First-principles data

According to HSE06 on r²SCAN geometries, a Zn atom (bonded to 4 O; 3.33 Å from the defect) at an O vacancy (charge 0; the missing O was bonded to 2 In, 1 Ga and 1 Zn; nearest metals Ga at 1.4 Å, In at 2.0 Å, Zn at 2.5 Å, In at 2.7 Å and Zn at 3.2 Å) in glassy InGaZnO$_{4}$ (remark: such values missed their lab check; a learned potential made the glass) has a ⁶⁷Zn quadrupolar coupling constant C_Q of 19.8 MHz.

According to LAK on r²SCAN geometries, a Zn atom (bonded to 4 O; 3.26 Å from the defect) at interstitial H (charge +1; as a hydroxyl; nearest metals Zn at 2.5 Å, Zn at 2.5 Å, Zn at 2.5 Å, Zn at 2.9 Å and Ga at 2.9 Å) in amorphous oxide of Ga and Zn in the atomic ratio 1:2 (remark: such values missed their lab check; a learned potential made the glass) has a ⁶⁷Zn quadrupolar coupling constant C_Q of -14.2 MHz.

According to HSE06 on r²SCAN geometries, a Zn atom (bonded to 5 O; 3.32 Å from the defect) at interstitial H (charge -1; as H on metal; nearest metals Zn at 1.7 Å, Zn at 1.7 Å, Ga at 2.6 Å, Zn at 2.7 Å and Ga at 3.0 Å) in non-crystalline In–Ga–Zn oxide with [In]:[Ga]:[Zn] = 1:3:6 (remark: such values missed their lab check; a learned potential made the glass; usually not the lowest form at this charge) has a ⁶⁷Zn quadrupolar coupling constant C_Q of -23.6 MHz.

At the LAK on r²SCAN geometries level, a Zn atom (neighbours O at 1.91, 1.95 and 2.02 Å; H at 1.72 Å; nearest metal Zn at 2.98 Å; 1.72 Å from the defect) at an O vacancy holding two H (charge +2; as one H on metal and a hydroxyl; the missing O was bonded to 1 In, 1 Ga and 2 Zn; nearest metals In at 1.8 Å, Zn at 2.0 Å, Zn at 2.2 Å, Ga at 2.4 Å and Zn at 3.6 Å) in non-crystalline In–Ga–Zn oxide with [In]:[Ga]:[Zn] = 2:1:1 (remark: such values missed their lab check; a learned potential made the glass) shows a ⁶⁷Zn quadrupolar coupling constant C_Q of -26.8 MHz and a η (EFG) of 0.74.